At the vdW-DF-C09 level, monoclinic Sn2TiS4Se2 (C2/m) shows an energy of formation of -0.76 eV/atom.

According to GAM, Zn on the Fe site in tetragonal ferric fluoride (FeF3) (I41/amd) (1-in-8 replacement) (remark: doubtful: it includes the strain energy of another functional's geometry) has a substitution energy of 1.97 eV.

At the LDA level, a neutral missing vanadium atom (next to 1 S and 5 Se) in triclinic WVS2Se2 (P1) (24 atoms per supercell) shows a density of states within about 0.4 eV of the Fermi level of 0.401 states/eV per atom.

According to vdW-DF-cx, a neutral Ga interstitial in In9GaSn2 (P4/mmm) (24-atom cell) (remark: doubtful: a label or description may not fit the structure that was computed) has a density of states within about 0.4 eV of the Fermi level of 0.447 states/eV per atom.

At the r²SCAN+D3(BJ) level, a neutral missing Ni atom (8-fold site) in monoclinic vanadium nickel telluride (VNi2Te3) (P21/m) (vs. pure elements, 24 atoms/cell) (remark: doubtful: it includes the strain energy of another functional's geometry) shows a defect formation energy of 0.84 eV.

At the PBEsol level, rhombohedral WTe3O12 (R-3) shows a volume of 11.9 Å³/atom.

According to PBEsol, α-tellurium(IV) oxide (101) (film thickness 8.1 Å) has an electron affinity of 3.73 eV.

According to LDA, hexagonal scandium selenide (Sc2Se) (P63/mmc) has a density of states within about 0.2 eV of the Fermi level of 1.782 states/eV per atom.